Pd$_{3}$S(112) surface in Cmcm, No. 63 by DFT-r2SCAN -> work function φ 5.16 eV
KZr$_{4}$N$_{5}$ in R$\bar{3}$m, No. 166 by DFT-r2SCAN -> bulk modulus 171 GPa
MgCoAlO$_{4}$ in Imma, No. 74 by DFT-r2SCAN -> bulk modulus 207 GPa
KLa$_{2}$Y$_{2}$In$_{2}$N$_{3}$ in R$\bar{3}$m, No. 166 by DFT-r2SCAN (remark: the magnetic order is undecided) -> maximum local magnetic moment 0.08 μ_B, magnetisation μ$_{0M}$ 0.05 T, magnitude of the spin polarization at the Fermi level 30 %
Co$_{4}$Ni$_{3}$Sn$_{7}$ in P6/mmm, No. 191 by DFT-r2SCAN -> E$_{form}$ -0.04 eV atom⁻¹
Co$_{3}$NiIr$_{2}$ in C2/m, No. 12 by DFT-r2SCAN -> net spin moment 1.23 μ_B/atom
Ge$_{4}$Se$_{7}$F$_{2}$ in C2, No. 5 by HSE06+D3 -> computed direct gap E$_{g}$^dir 2.88 eV, computed energy gap including spin-orbit interaction 2.72 eV, ρ$_{calc}$ 4.57 g/cm³, formation energy ΔE$_{cp}$ relative to the most competing phases 32 meV/atom
Ba$_{2}$CaO$_{2}$I$_{2}$ in I4/mmm, No. 139 by DD-RSH-CAM with spin-orbit coupling -> computed minimum direct energy gap less the fundamental gap with the dielectric-dependent range-separated hybrid DD-RSH-CAM 0.26 eV
Tm5PdGe2 in Cmcm by DFT-r2SCAN -> shear modulus 45 GPa, elastic modulus 114 GPa
AgNb$_{2}$F$_{12}$ in P$\bar{1}$, No. 2 by r²SCAN+rVV10 -> bulk modulus 22 GPa
Ca$_{2}$MgSc$_{2}$HfO$_{8}$ in P2$_{1}$/c, No. 14 by DFT-r2SCAN -> net spin moment 0.00 μ_B/atom
Ag3InF6 in P21/c, (001) surface by HSE06, as a correction to r²SCAN+rVV10 (remark: about 0.5 eV less on a face of like energy) -> ionisation energy calculated with HSE06 7.81 eV, electron affinity (EA) from the HSE06 hybrid functional 5.07 eV